DFT results

An O atom (bonded to 1 Ga and 3 Zn; 3.60 Å from the defect) at interstitial H (charge -1; as a hydroxyl; nearest metals Zn at 2.4 Å, Zn at 2.4 Å, Zn at 2.5 Å, Ga at 2.6 Å and Zn at 2.8 Å) in amorphous Ga-Zn oxide (Ga:Zn = 1:5) was studied in HSE06 on r2SCAN geometries (remark: such values missed their lab check; a learned potential made the glass; metals trap two of the electrons, and in HSE06 such forms are almost never as stable as charge +1), where its ¹⁷O NMR quadrupolar coupling parameter C_Q equals 4.57 MHz. Within r²SCAN, an O atom (bonded to 2 In and 2 Ga; to 1 In and 2 Ga without the defect; 2.36 Å from the defect) at an O vacancy holding one H (charge -1; as H on metal; the missing O was bonded to 3 In and 1 Ga; nearest metals In at 1.9 Å, Ga at 2.1 Å, In at 2.1 Å, In at 2.6 Å and In at 3.3 Å) in amorphous InGaO_x (In/Ga = 2/1) (remark: such values missed their lab check; a learned potential made the glass; the structure isn't a minimum in HSE06; it may ionize in a larger cell; metals trap two of the electrons, and in HSE06 such forms are almost never as stable as charge +1) is found to have a ¹⁷O NMR quadrupolar coupling parameter C_Q of 1.97 MHz and a η$_{Q}$ of 0.76. Within HSE06 on r2SCAN geometries, an O atom (bonded to 4 In at 2.08 to 2.21 Å) in amorphous InZnO_x (In/Zn = 5/1) (quenched, defect-free, sample ID 7) (remark: such values missed their lab check; a learned potential made the glass) is found to have a ¹⁷O NMR quadrupolar coupling parameter C_Q of -1.65 MHz. An O atom (bonded to 3 In and 1 Ga at 2.07 to 2.13 Å) in amorphous In-Ga-Zn oxide (In:Ga:Zn = 2:3:1) (defect-free, quenched sample 6) was studied in HSE06 on r2SCAN geometries (remark: such values missed their lab check; a learned potential made the glass), where its ¹⁷O NMR quadrupolar coupling parameter C_Q equals -2.45 MHz. An O atom (bonded to 1 In, 1 Ga and 1 Zn; 3.28 Å from the defect) at an O vacancy holding two H (charge +2; as one H on metal and a hydroxyl; the missing O was bonded to 1 In, 1 Ga and 1 Zn; nearest metals Zn at 1.9 Å, Ga at 1.9 Å, In at 2.3 Å, Ga at 3.3 Å and In at 3.7 Å) in amorphous oxide with a metal composition of In:Ga:Zn = 3:2:1 was studied in HSE06 on r2SCAN geometries (remark: such values missed their lab check; a learned potential made the glass), where its ¹⁷O NMR quadrupolar coupling parameter C_Q equals -3.70 MHz. An O atom (bonded to 4 Zn at 1.91 to 2.01 Å) in amorphous InZnO_x (In/Zn = 2/1) (quenched, defect-free, sample ID 8) was studied in r²SCAN (remark: such values missed their lab check; a learned potential made the glass), where its ¹⁷O NMR quadrupolar coupling parameter C_Q equals 2.40 MHz and its η$_{Q}$ equals 0.80. Within LAK on r2SCAN geometries, an O atom (bonded to 1 In and 2 Ga; 3.40 Å from the defect) at an O vacancy (charge +2; the missing O was bonded to 2 Ga and 1 Zn; nearest metals Ga at 1.6 Å, Ga at 2.4 Å, Zn at 2.7 Å, Ga at 3.0 Å and Ga at 3.5 Å) in amorphous oxide with a metal composition of In:Ga:Zn = 1:4:1 (remark: such values missed their lab check; a learned potential made the glass; includes a lasting rearrangement of the glass) is found to have a ¹⁷O NMR quadrupolar coupling parameter C_Q of 2.84 MHz. Within r²SCAN, an O atom (bonded to 2 Ga and 1 Zn; 3.75 Å from the defect) at interstitial H (charge +1; as a hydroxyl; nearest metals Ga at 2.4 Å, Zn at 2.5 Å, Ga at 2.6 Å, Ga at 3.0 Å and Ga at 3.1 Å) in amorphous GaZnO_x (Ga/Zn = 2/1) (remark: such values missed their lab check; a learned potential made the glass) is found to have a ¹⁷O NMR quadrupolar coupling parameter C_Q of 5.23 MHz and a η$_{Q}$ of 0.34. An O atom (bonded to 3 Ga; 2.73 Å from the defect) at an O vacancy (charge +2; the missing O was bonded to 1 In and 3 Ga; nearest metals Ga at 2.2 Å, Ga at 2.3 Å, Ga at 2.3 Å, In at 2.7 Å and Ga at 3.0 Å) in amorphous InGaO_x (In/Ga = 1/1) was studied in LAK on r2SCAN geometries (remark: such values missed their lab check; a learned potential made the glass), where its ¹⁷O NMR quadrupolar coupling parameter C_Q equals 5.78 MHz. Within r²SCAN, an O atom (bonded to 2 In and 2 Zn; 3.75 Å from the defect) at interstitial H (charge -1; as a hydroxyl; nearest metals Ga at 2.4 Å, In at 2.5 Å, Ga at 2.5 Å, Zn at 2.6 Å and Zn at 2.6 Å) in amorphous In-Ga-Zn oxide (In:Ga:Zn = 5:1:6) (remark: such values missed their lab check; a learned potential made the glass; it may ionize in a larger cell; metals trap two of the electrons, and in HSE06 such forms are almost never as stable as charge +1; includes a lasting rearrangement of the glass) is found to have a ¹⁷O NMR quadrupolar coupling parameter C_Q of 3.67 MHz and a η$_{Q}$ of 0.22. Within LAK on r2SCAN geometries, an O atom (bonded to 2 In and 1 Ga; 3.38 Å from the defect) at interstitial H (charge -1; as H on metal; nearest metals In at 1.8 Å, In at 2.8 Å, Zn at 2.9 Å, Ga at 3.2 Å and In at 3.2 Å) in amorphous oxide with a metal composition of In:Ga:Zn = 10:1:1 (remark: such values missed their lab check; a learned potential made the glass; usually not the lowest form at this charge; includes a lasting rearrangement of the glass) is found to have a ¹⁷O NMR quadrupolar coupling parameter C_Q of 4.65 MHz. An O atom (bonded to 1 In and 2 Ga; 3.02 Å from the defect) at interstitial H (charge +1; as a hydroxyl; nearest metals Ga at 2.4 Å, In at 2.6 Å, In at 2.7 Å, In at 3.0 Å and Ga at 3.1 Å) in amorphous InGaO_x (In/Ga = 1/2) was studied in LAK on r2SCAN geometries (remark: such values missed their lab check; a learned potential made the glass), where its ¹⁷O NMR quadrupolar coupling parameter C_Q equals 4.47 MHz. Within r²SCAN, an O atom (bonded to 2 Ga and 1 Zn at 1.84 to 1.94 Å) in amorphous Ga-Zn oxide (Ga:Zn = 1:2) (defect-free, quenched sample 7) (remark: such values missed their lab check; a learned potential made the glass) is found to have a ¹⁷O NMR quadrupolar coupling parameter C_Q of 5.06 MHz and a η$_{Q}$ of 0.41. An O atom (bonded to 2 Ga and 1 Zn; 1.97 Å from the defect) at an O vacancy (charge +2; the missing O was bonded to 1 Ga and 2 Zn; nearest metals Zn at 2.3 Å, Zn at 2.4 Å, Zn at 2.9 Å, Ga at 3.0 Å and Ga at 3.1 Å) in amorphous oxide with a metal composition of In:Ga:Zn = 1:3:6 was studied in LAK on r2SCAN geometries (remark: such values missed their lab check; a learned potential made the glass; includes a lasting rearrangement of the glass), where its ¹⁷O NMR quadrupolar coupling parameter C_Q equals 3.65 MHz. An O atom (bonded to 1 In, 2 Ga and 1 Zn; 2.84 Å from the defect) at interstitial H (charge -1; as H on metal; nearest metals Ga at 1.7 Å, In at 1.8 Å, Zn at 3.0 Å, In at 3.0 Å and Zn at 3.1 Å) in amorphous oxide with a metal composition of In:Ga:Zn = 2:1:2 was studied in r²SCAN (remark: such values missed their lab check; a learned potential made the glass; usually not the lowest form at this charge; includes a lasting rearrangement of the glass), where its ¹⁷O NMR quadrupolar coupling parameter C_Q equals 2.02 MHz and its η$_{Q}$ equals 0.55. An O atom (bonded to 3 Ga at 1.85 to 1.95 Å) (the higher in coupling of 2 such) in amorphous Ga-Zn oxide (Ga:Zn = 5:1) (defect-free, quenched sample 8) was studied in r²SCAN (remark: such values missed their lab check; a learned potential made the glass), where its ¹⁷O NMR quadrupolar coupling parameter C_Q equals 5.43 MHz and its η$_{Q}$ equals 0.25. An O atom (bonded to 2 Ga and 1 Zn; 3.23 Å from the defect) at interstitial H (charge -1; as a hydroxyl; nearest metals Zn at 2.2 Å, Zn at 2.4 Å, Ga at 2.5 Å, Ga at 3.0 Å and Ga at 3.0 Å) in amorphous GaZnO_x (Ga/Zn = 1/1) was studied in r²SCAN (remark: such values missed their lab check; a learned potential made the glass; metals trap two of the electrons; includes a lasting rearrangement of the glass), where its ¹⁷O NMR quadrupolar coupling parameter C_Q equals 4.73 MHz and its η$_{Q}$ equals 0.53. Within HSE06 on r2SCAN geometries, an O atom (bonded to 3 Ga at 1.84 to 1.89 Å) (the 2nd highest in coupling of 3 such) in amorphous InGaO_x (In/Ga = 1/5) (quenched, defect-free, sample ID 6) (remark: such values missed their lab check; a learned potential made the glass) is found to have a ¹⁷O NMR quadrupolar coupling parameter C_Q of 5.50 MHz. Within LAK on r2SCAN geometries, an O atom (bonded to 1 In and 2 Zn; 3.86 Å from the defect) at interstitial H (charge -1; as a hydroxyl; nearest metals Zn at 2.3 Å, In at 2.4 Å, Zn at 2.5 Å, Zn at 2.6 Å and In at 3.1 Å) in amorphous In-Zn oxide (In:Zn = 1:2) (remark: such values missed their lab check; a learned potential made the glass; it may ionize in a larger cell; metals trap two of the electrons, and in HSE06 such forms are almost never as stable as charge +1; includes a lasting rearrangement of the glass) is found to have a ¹⁷O NMR quadrupolar coupling parameter C_Q of 3.84 MHz. An O atom (bonded to 3 In and 1 Zn; 2.79 Å from the defect) at an O vacancy with one H 3.4 Å away (charge -1; as H on metal; the missing O was bonded to 1 In, 1 Ga and 2 Zn; the metals nearest to the vacant site are In at 1.4 Å, In at 2.1 Å, In at 2.1 Å, Zn at 3.0 Å and Ga at 3.4 Å) in amorphous oxide with a metal composition of In:Ga:Zn = 4:2:3 was studied in r²SCAN (remark: such values missed their lab check; a learned potential made the glass; metals trap two of the electrons, and in HSE06 such forms are almost never as stable as charge +1), where its ¹⁷O NMR quadrupolar coupling parameter C_Q equals 3.88 MHz and its η$_{Q}$ equals 0.47. An O atom (neighbours Ga at 1.85 Å (which has 4 O), In at 2.12 Å (5 O), In at 2.12 Å (4 O); 3.14 Å from the defect) at an O vacancy holding one H (charge +1; as H on metal; the missing O was bonded to 2 In and 1 Ga; nearest metals Ga at 1.9 Å, In at 2.3 Å, In at 2.3 Å, Zn at 3.0 Å and In at 3.7 Å) in amorphous In-Ga-Zn oxide (In:Ga:Zn = 1:2:1) was studied in HSE06 on r2SCAN geometries (remark: such values missed their lab check; a learned potential made the glass), where its ¹⁷O NMR quadrupolar coupling parameter C_Q equals 6.55 MHz and its η$_{Q}$ equals 0.11. An O atom (bonded to 3 In and 1 Zn; 3.91 Å from the defect) at an O vacancy (charge +2; the missing O was bonded to 1 In, 1 Ga and 2 Zn; nearest metals Zn at 1.9 Å, Ga at 2.2 Å, In at 2.6 Å, Zn at 2.7 Å and Zn at 3.0 Å) in amorphous InGaZnO4 of low density (4.75 g/cm³) was studied in HSE06 on r2SCAN geometries (remark: such values missed their lab check; a learned potential made the glass; includes a lasting rearrangement of the glass), where its ¹⁷O NMR quadrupolar coupling parameter C_Q equals 2.93 MHz. An O atom (bonded to 1 In and 3 Zn; 3.29 Å from the defect) at an O vacancy holding one H (charge +1; as H on metal; the missing O was bonded to 1 In, 1 Ga and 2 Zn; nearest metals Zn at 1.8 Å, Zn at 1.9 Å, In at 2.2 Å, Ga at 2.3 Å and Zn at 3.4 Å) in amorphous oxide with a metal composition of In:Ga:Zn = 2:1:3 was studied in HSE06 on r2SCAN geometries (remark: such values missed their lab check; a learned potential made the glass), where its ¹⁷O NMR quadrupolar coupling parameter C_Q equals -3.22 MHz. Within HSE06 on r2SCAN geometries, an O atom (bonded to 2 In and 2 Zn; 3.68 Å from the defect) at an O vacancy with one H 3.5 Å away (charge -1; as H on metal; the missing O was bonded to 1 In and 3 Zn; the metals nearest to the vacant site are Zn at 1.5 Å, Zn at 2.0 Å, Zn at 2.1 Å, In at 2.1 Å and In at 3.5 Å) in amorphous InZnO_x (In/Zn = 1/3) (remark: such values missed their lab check; a learned potential made the glass; it may ionize in a larger cell; metals trap two of the electrons, and in HSE06 such forms are almost never as stable as charge +1; the sign means little, as η is near 1) is found to have a ¹⁷O NMR quadrupolar coupling parameter C_Q of -2.13 MHz.